DFT results

Ni_4 cluster on monolayer WS2, lowest form found, unreacted with the surface / rev-vdW-DF2 (remark: the same calculation in r2SCAN+rVV10 missed its lab check; the program warned about an electronic state) / per-atom atomization energy of the supported cluster, to free atoms and the bare surface 3.29 eV
a 2-atom Mo cluster on Si(100)-(2×1), with one NH2 and one H on each dimer, and every NH2 on the same side of the row, lowest form found, including any reaction with the surface / HSE06+D3(BJ)//r2SCAN+rVV10 (remark: the same calculation in r2SCAN+rVV10 missed its lab check; may include a change of the surface itself; an atom lies within the surface; it reacts with the surface, and a lower structure may well be missing) / per-atom atomization energy of the supported cluster, to free atoms and the bare surface 3.72 eV
a 2-atom In cluster on a free monolayer of MoS2, with one top S in 16 missing, lowest form found, unreacted with the surface / HSE06+D3(BJ)//r2SCAN+rVV10 (remark: the same calculation in r2SCAN+rVV10 missed its lab check; the program warned about an electronic state; the flat form isn't level) / per-atom atomization energy of the supported cluster, to free atoms and the bare surface 2.82 eV
a 4-atom Sn cluster on hydroxylated α-Al2O3(0001), with 15.3 bridging OH per nm², lowest form found, unreacted with the surface / rev-vdW-DF2 (remark: the same calculation in r2SCAN+rVV10 missed its lab check; may include a change of the surface itself; the program warned about an electronic state) / per-atom atomization energy of the supported cluster, to free atoms and the bare surface 2.62 eV
Ni_2 on low-temperature (α) cristobalite SiO2(101), 4.9 F·nm⁻², lowest form found, unreacted with the surface / rev-vdW-DF2 (remark: the same calculation in r2SCAN+rVV10 missed its lab check; rests on an intact structure that is metastable against reacting with the surface; the program warned about an electronic state; the flat form isn't level) / per-atom atomization energy of the supported cluster, to free atoms and the bare surface 1.57 eV
Mo_4 cluster on the clean m-HfO2(-111) surface, lowest form found, unreacted with the surface / HSE06+D3(BJ)//r2SCAN+rVV10 (remark: the same calculation in r2SCAN+rVV10 missed its lab check; the program warned about an electronic state) / per-atom atomization energy of the supported cluster, to free atoms and the bare surface 3.30 eV / reaction energy for dissociation into adsorbed fragments of 2 and 2 atoms 2.71 eV
Sn_6 cluster on the clean MgO(100) surface, lowest form found, unreacted with the surface / rev-vdW-DF2 (remark: the same calculation in r2SCAN+rVV10 missed its lab check; the program warned about an electronic state) / per-atom atomization energy of the supported cluster, to free atoms and the bare surface 2.82 eV
Sn_2 on clean tetragonal W2N(001) (β-Mo2N structure), lowest form found, unreacted with the surface / PBEsol (remark: the same calculation in r2SCAN+rVV10 missed its lab check; the program warned about an electronic state; the surface is metastable, as it has a lower form) / per-atom atomization energy of the supported cluster, to free atoms and the bare surface 4.46 eV
Ni_3 cluster on graphene, lowest form found, unreacted with the surface / rev-vdW-DF2 (remark: the same calculation in r2SCAN+rVV10 missed its lab check; the program warned about an electronic state) / per-atom atomization energy of the supported cluster, to free atoms and the bare surface 2.44 eV
6-atom Pt cluster on single-layer hexagonal BN, lowest form found, unreacted with the surface / rev-vdW-DF2 (remark: the same calculation in r2SCAN+rVV10 missed its lab check; the program warned about an electronic state; a cluster changed between flat and heaped in this method; the flat form isn't level) / per-atom atomization energy of the supported cluster, to free atoms and the bare surface 3.76 eV
Pt(111)-supported Co5 cluster, lowest form found, unreacted with the surface / r2SCAN+rVV10 (remark: this method missed its lab check; the program warned about an electronic state) / per-atom atomization energy of the supported cluster, to free atoms and the bare surface 4.40 eV / reaction energy for dissociation into adsorbed fragments of 3 and 2 atoms 0.67 eV
Sn_5 cluster on bare TaN(100) with a distorted cubic structure of the substrate, lowest form found, unreacted with the surface / PBEsol (remark: the same calculation in r2SCAN+rVV10 missed its lab check; the program warned about an electronic state; a soft, vacancy-free slab, unlike the real crystal) / per-atom atomization energy of the supported cluster, to free atoms and the bare surface 3.63 eV